Simulation summary

| Compound | Space group | System | Method | Remark | Result |
|---|---|---|---|---|---|
| exit-channel complex of the gas-phase MoOCl₄ + In(CH₃)₃ → MoO(CH₃)Cl₃ + In(CH₃)₂Cl ligand exchange | - | multiplicity: singlet | ωB97X-D3(BJ) | - | In-Cl internuclear distance for the bond formed in going from reactants to products 2.52 angstrom; Mayer bond order of the In–Cl bond formed in the reaction 0.48 |
| quartz-type GeO₂ | - | Mg_Ge, most favourable atomic arrangement for each defect charge | HSE06 | the supercell may bias an open shell's anisotropy; not checked against measurements | ΔE_f (q = -1, E_F = E_VBM) at a hydrostatic volume change ΔV/V_0 = -1.5% 34 meV; ΔE_f (q = -1, E_F = E_VBM) at a hydrostatic volume change ΔV/V_0 = +1.5% -40 meV; formation enthalpy change of the defect in charge state -1 with -2% equibiaxial strain in the (001) plane, Fermi energy at the valence-band edge 88 meV; formation enthalpy change of the defect in charge state -1 with +2% equibiaxial strain in the (001) plane, Fermi energy at the valence-band edge -131 meV; formation energy at -1% strain under [100] uniaxial stress relative to the unstrained crystal, charge state -1, energetically most favourable orientation, Fermi level at the valence band maximum -4 meV; formation energy at +1% strain under [100] uniaxial stress relative to the unstrained crystal, charge state -1, energetically most favourable orientation, Fermi level at the valence band maximum -38 meV |
| low-density amorphous structure of InGaZnO₄ at 5.53 grams per cubic centimetre | - | O atom (neighbours Ga at 1.80 Å (which has 4 O), In at 2.13 Å (5 O), In at 2.20 Å (5 O); 2.74 Å from the defect) at an O vacancy (charge 0; the missing O was bonded to 2 In and 2 Ga; nearest metals Ga at 1.8 Å, In at 1.9 Å, Ga at 2.4 Å, In at 2.6 Å and Ga at 3.4 Å) | r2SCAN with half a core hole | such values missed their lab check; a learned potential made the glass | change in oxygen K-edge X-ray absorption onset energy from that of the same atom without the defect 0.04 eV; centre-of-gravity shift of the O K-edge absorption spectrum with respect to the same atom in the defect-free cell -0.34 eV |
| W diffusion along the coincidence interface of Cu(111) with β-Si3N4(0001) | - | matched at 9:1 surface cells, rotated by 0°, Si3N4 strained by -0.3% and -0.3% | GGA-PBEsol | the same calculation in r2SCAN missed its lab check; an idealized interface | segregation energy from the Cu lattice interior, most stable bulk site as reference (negative = stable segregation) -0.49 eV |
| SiHCl₂ adsorbed on Si-terminated IrSi(011) (axes b < a < c) with 5.1 F per nm² adsorbed beforehand | - | lateral cell area: 1.57 nm² | rev-vdW-DF2 | - | minimum bond length from adsorbed-species chlorine to surface iridium 2.80 angstrom; minimum bond length from adsorbed-species silicon to surface iridium 2.33 angstrom; longest Cl-Si bond length in the adsorbate 2.14 angstrom; silicon–hydrogen bond length in the adsorbate 1.48 angstrom |
| α-cristobalite SiO₂(101) slab bearing 4.9 single silanols (≡Si-OH) per square nanometer of surface | - | band of the torsion of OH bonded to Si (one mode per cell) at the reacting site after the step O-HfCl3* + N2H4 → O-HfCl2(NHNH2)* + HCl (earlier: HfCl4 binds at O-H and loses Cl as HCl), A_cell = 1.6 nm² | r2SCAN+rVV10 | not checked against measurements; the product may have lower forms | infrared intensity I_⊥ (per cell, field perpendicular to the surface plane) 4.0 km/mol |
| cubic NbC (niobium carbide) | Fm3̄m | dissolved Ca, chemical-potential range limited by precipitation of the pure elements or by vacancies forming spontaneously, without other compounds as competing phases | optB86b-vdW on r2SCAN geometries | the same calculation in r2SCAN missed its lab check; this route is in doubt | activation energy for Nb-vacancy-mediated diffusion at equilibrium under Nb-rich conditions, referenced to the most stable site 8.69 eV; equilibrium activation energy Q for diffusion via Nb vacancies in the C-rich limit, measured from its lowest-energy site 8.56 eV |
| interstitial H near the interface of orthorhombic HfO2(100) on amorphous SiO2 | - | 1.0 Å into the amorphous SiO2 from interface 2, bonded to 1 O at charge +1, bonded to 1 Hf + 1 Si at charge -1 | TASK | one site in one model; the same calculation in HSE06 missed its lab check | CTL (+1/-1) relative to the o-HfO₂ VBM 4.08 eV |
| wurtzite AlN co-doped with Zn (8.33% of cation sites) and Zr (8.33% of cation sites) | - | -2% biaxially strained (0001) film, disorder represented by a single Al₄₀Zn₄Zr₄N₄₈ SQS, concerted polarization flip through the flat-layered hexagonal structure | r²SCAN | the same calculation in r2SCAN+rVV10 missed its lab check; real films switch at far lower fields | intrinsic coercive field from max. dE/dP along the path, forward switching 40.9 MV/cm; backward-switching intrinsic E_c, from the steepest gradient of the energy–polarization path 40.9 MV/cm |
| oxygen vacancy with incorporated hydrogen near the interface between amorphous ZrO₂ and the amorphous Al₂O₃ beneath it | - | 0.6 Å deep in a-ZrO₂, measured from interface 1 | r²SCAN | one site in one model; a nearby site is lower; a lower state of another sort isn't counted; not checked against measurements | dissociation energy for release of a free H atom, defect charge q = +1 in both initial and final states 3.27 eV |
| gaseous WCl4(OiPr)2 | - | name: tetrachlorodiisopropoxotungsten | binary-encounter-Bethe (BEB) theory on Hartree-Fock orbitals with an ωB97M-V threshold | not checked against measurements | peak value of the total electron ionisation cross-section Q_ion 33.5 Å²; electron energy at the peak of the ionisation cross section 78 eV |
| 3C-SiC | F-43m | interstitial Cr, charge +1, 5 unpaired electrons, no free-carrier scattering | HSE06 (partly with r2SCAN force constants) + T-matrix and Boltzmann transport | the same calculation in r2SCAN missed its lab check on dopants that give free carriers; the defect's scattering is probably a little low; leaves out scattering by the defect's spin or reorientation; may not be converged in the phonon mesh; rough, as it's largely extrapolated to long waves | phonon heat conductivity for 1 × 10²¹ defects per cubic centimeter at 300 K 91.8 W m-1 K-1 |
| first transition state in the aqueous cleavage of the Si-N bond of SiF2-NH in the ring SiF2NH(SiH2NH) (a cluster model of silicon nitride) by HF with H3O⁺ | - | 3 further explicit waters, etchant at 1 mol/L, its parts already together, associative path; at this point: Si-F forms and H transfer | ωB97M-V/SMD//B3LYP-D4 | - | Wiberg bond order between the central Si and the leaving N 0.81; net atomic charge of the silicon centre from intrinsic atomic orbitals 1.98 e; IAO charge on the leaving N -1.20 e; WBI of the forming Si–F bond 0.13 |
| beta-Ga2O3 | C2/m | In on Ga's site next to a vacancy of Ga, charge -2, spin 1/2, on the Ga site with 4 O at a mean 1.84 Å and the Ga site with 6 O at a mean 2.00 Å, about Cs symmetry, nucleus: Ga with 6 O at 1.87 to 2.19 Å, part of the defect, 6.53 Å from the atom with the most spin | PBEsol on HSE06 geometries | - | ⁶⁹Ga quadrupole coupling constant -34.7 MHz; Voronoi spin population of the atom 0.000 electrons |
| non-crystalline In-Ga oxide of metal composition In:Ga = 2:1 | - | O atom (of a hydroxyl; neighbours Ga at 1.95 Å (which has 5 O), Ga at 2.03 Å (6 O), In at 2.32 Å (5 O); H at 0.994 Å; 0.99 Å from the defect) at interstitial H (charge +1; as a hydroxyl; nearest metals Ga at 2.5 Å, Ga at 2.6 Å, Ga at 2.6 Å, In at 2.8 Å and In at 2.9 Å), broadening width 1 eV, energies corrected to reproduce the experimental peak in ZnO | LAK with a full core hole on r2SCAN geometries | such values missed their lab check; a learned potential made the glass | onset energy of the oxygen K-edge NEXAFS spectrum at the 0.25 Mb level 534.48 eV; normalized first moment of the O K-edge XAS spectrum over 528–548 eV 539.93 eV; E_peak (O K-edge XAS, peak 1 of 3) 536.4 eV; O K-edge NEXAFS peak energy (2nd peak out of 3) 540.1 eV; O K-edge absorption peak energy (3rd of 3 peaks) 541.8 eV |
| amorphous Ga-Zn oxide (Ga:Zn = 1:2) | - | O atom (of a hydroxyl; neighbours Zn at 1.91 Å (which has 4 O), Zn at 2.03 Å (4 O), Zn at 2.19 Å (5 O); H at 1.027 Å; 1.03 Å from the defect) at interstitial H (charge -1; as a hydroxyl; nearest metals Zn at 2.2 Å, Zn at 2.4 Å, Zn at 2.5 Å, Zn at 2.6 Å and Zn at 2.7 Å) | r²SCAN | not checked against measurements; a learned potential made the glass; metals trap two of the electrons, and in HSE06 such forms are almost never as stable as charge +1; includes a lasting rearrangement of the glass; without the cell's charged background, about 0.2 eV higher per unit of positive charge; with the core hole its sign may differ | initial-state O 1s binding energy relative to the average for oxygen in the defect-free film 0.11 eV; initial-state ΔBE(O 1s) vs. the same atom without the defect 0.22 eV |
| thermal Rh ALD on a Rh(211) surface with MeCpRh(CHD) as precursor and NH₃ as co-reactant | - | doses: 10 Pa for 2 s then 100 Pa for 10 s, with 5 s purges, chd: 1,3-cyclohexadiene | a mean-field microkinetic model on rev-vdW-DF2 (worse than guessing on published processes) | this model missed its lab check; every site acts as a step edge in the model; the precursor already loosens a ligand as it lands; the model has no sink for the precursor's carbon, so any that stays limits growth; by-products leave only because the model's crowding weakens their binding; self-limited growth, with solid C favoured; growth that counts as self-limited may still rise with the dose | net GPC (Rh, 300 °C) 1.6 atoms/nm² |
| bare Ru(0001) | - | band of the rock of CH3 bonded to three Ru (the higher in wavenumber of 2 such; one mode per cell) at the reacting site after the step InMe3 → InMe2* + Me*, 1.0 nm² cell | GGA-PBEsol | such values missed their lab check in r2SCAN+rVV10; the product may have lower forms | vibrational frequency in the harmonic approximation 451 cm⁻¹ |
| Ta2AlC | P63/mmc | Rh migration by the vacancy mechanism, on Al's site, paired with a vacancy of Al | RPBE on r2SCAN geometries | the same calculation in r2SCAN missed its lab check | diffusion activation energy at constant vacancy concentration 0.85 eV |
| RuO2 | P42/mnm | Cl trapped at a vacancy of O, Cl next to 3 Ru and 5 O | PBEsol on rescaled r2SCAN geometries | not checked against measurements; run without spin, though r2SCAN would give the crystal moments | binding energy of interstitial chlorine to the vacancy excluding ZPE (positive for attraction) 6.16 eV; trapping energy of interstitial chlorine at the vacancy (positive if trapping is favourable, including r2SCAN zero-point energy) 6.16 eV |
| gas-phase protolysis MoCp2Cl2 + HI → MoCp2ClI + HCl | - | - | ωB97X-D3(BJ) | - | Mo–I internuclear separation for the new bond in the first-listed product 2.76 angstrom; first-product Mayer bond order for the newly created Mo–I bond 0.98; Hirshfeld atomic charge of molybdenum in product 1 0.46 e; r(H–Cl) for the bond formed in the second product 1.28 angstrom; H–Cl Mayer bond order in the second product (new bond) 0.99 |
| short-circuited TiC(111)/Ga₀.₆₇Sc₀.₃₃N(0001)/TiC(111) capacitor with a wurtzite film and Ti-terminated electrodes | - | thickness: 8 cation planes, alloy ordering: zigzag chains of the minority cation, electrodes: B1 TiC strained to the film, domain state: single | RPBE on r2SCAN+rVV10 geometries | the same calculation in r2SCAN+rVV10 missed its lab check; the electrode is strained by up to 6.3%; an interface reacted; rough, as the potential in the film isn't linear; includes any change in the interface's bonding | electron barrier with polarization pointing away from the electrode minus that with it pointing toward the electrode 0.47 eV |
| amorphous In-Ga-Zn oxide (In:Ga:Zn = 2:1:3) | - | Zn atom (bonded to 5 O; 3.61 Å from the defect) at interstitial H (charge +1; as a hydroxyl; nearest metals Zn at 2.4 Å, Zn at 2.4 Å, In at 2.5 Å, In at 2.6 Å and In at 2.7 Å) | r²SCAN | such values missed their lab check; a learned potential made the glass | nuclear quadrupole coupling constant C_Q of ⁶⁷Zn -9.5 MHz; electric field gradient asymmetry parameter 0.69 |
| diamond cubic Si | - | Clᵢ, charge 0, spin 1/2, about C2 symmetry, nucleus: Si with 4 Si at 2.30 to 2.38 Å, 2.37 Å from the atom with the most spin, mean of 2 alike | r2SCAN on HSE06 geometries | the cell is far too small for this state; sensitive to the k-mesh; the isotropic part lacks core polarization | isotropic hyperfine interaction with the ²⁹Si nucleus -19.6 MHz; anisotropic part b of the silicon-29 hyperfine interaction (where A∥ = a + 2b) -1.00 MHz |
| the bcc W(001) / 3.3 O atoms per nm² / bcc W(001) junction | - | listed from the bottom up, close-packed rows parallel | PBEsol + Landauer transport | the same calculation in r2SCAN missed its lab check on sharp joins of pure metals; an idealized interface | specific resistance 0.518 fΩ m²; 1 − T̄ (T̄ = mean electron transmission probability) 33.2 %; ballistic Landauer conductance per unit area 0.6405 ×10¹⁵ S/m² |
| initial complex of SnH₂Cl₂ with BH₃ on the gas-phase ligand-exchange pathway to SnH₃Cl + BH₂Cl | - | multiplicity: singlet | PW6B95-D3(BJ)//ωB97X-D3(BJ) | not checked against measurements | enthalpy minus the summed enthalpies of the isolated reactants, all at 298 K -60.8 kJ mol⁻¹ |
| hydroxylated α-Al2O3(0001), with 15.3 bridging OH per nm² | - | band of the bend of OH bonded to Mo (mixed with the Mo-O stretch of O bonded to Al and Mo; one mode per cell) at the reacting site after the step O-MoF5* + H2O → O-MoF4(OH)* + HF (earlier: MoF6 binds at O-H and loses F as HF), 1.4 nm² cell | GGA-PBEsol | not checked against measurements; the product may have lower forms | infrared intensity I_⊥ (per cell, field perpendicular to the surface plane) 0.5 km/mol |
| H abstraction from (CH₃)₂NNH₂* forming CH₃N(CH₂)NH₂* and H* on Mo(110) functionalized with 2.3 acac per nm² | - | 1.75 nm² cell, acac: acetylacetonate | RPBE//rev-vdW-DF2 | the layer has a lower arrangement that the search missed; the clean surface's cell may differ in width | ΔΔE_TS (covered − clean, each vs. gas phase) 1.20 eV |
| In-Ga-Zn oxide (amorphous, 10:1:1 metal atomic ratio) | - | O atom (bonded to 3 In; 2.96 Å from the defect) at an O vacancy holding one H (charge -1; as H on metal; the missing O was bonded to 4 In; nearest metals In at 2.0 Å, In at 2.0 Å, In at 2.5 Å, In at 2.5 Å and Zn at 3.4 Å) | HSE06 on r2SCAN geometries | such values missed their lab check; a learned potential made the glass; it may ionize in a larger cell; metals trap two of the electrons, and in HSE06 such forms are almost never as stable as charge +1 | electric quadrupole coupling constant C_Q of the O-17 nucleus 6.17 MHz |
| orthorhombic HfO₂ (hafnium oxide) | Pca2₁ | nearest-neighbor Mg_Hf–Si_Hf pair, charge -3, spin 1/2, about C1 symmetry, nucleus: O with 3 Hf at 2.04 to 2.14 Å, 2.82 Å from the atom with the most spin | DD-PBE0 on HSE06 geometries | the electron may be partly the host's own | ¹⁷O isotropic hyperfine coupling constant -22.9 MHz; axial component of the ¹⁷O hyperfine tensor, (A∥ − A_iso)/2 -3.26 MHz; ¹⁷O quadrupolar coupling constant C_Q 1.66 MHz; Voronoi spin population of the atom 0.039 electrons |
| third transition structure on the aqueous F⁻ pathway for Ge-O bond breaking in Ge(SiH₃)₃-OH as a cluster model of SiGe | - | 3 further explicit waters, etchant at 1 mol/L, associative path; at this point: Ge-O breaks and H transfer | B3LYP-D4/C-PCM | - | distance between the central Ge and the leaving O 2.533 angstrom; imaginary frequency magnitude 902 cm⁻¹ |
| aqueous cleavage of the Sn-O bond of Sn(OH)₃-OSn(OH)₂CH₃ (a cluster model of a tin-oxo resist) by OH⁻ | - | with 3 extra water molecules treated explicitly, 1 mol L⁻¹ etchant, via hydrolysis | PBE0-D3(BJ)/SMD//B3LYP-D4 | this method missed its lab check; the metal has fewer neighbors than in many solids, so may react far more easily than its film; the metal may hold too few waters; ωB97M-V's barriers on metals are below measured ones; forms with a further bridge, which can be much lower, were left out | overall free-energy barrier ΔG‡ (25 °C, largest climb from the reactants or any earlier minimum) 32.9 kJ mol⁻¹; log10 of the reaction rate per bond in 1/s from the Eyring equation at 25 °C with 1 M etchant 7.0 |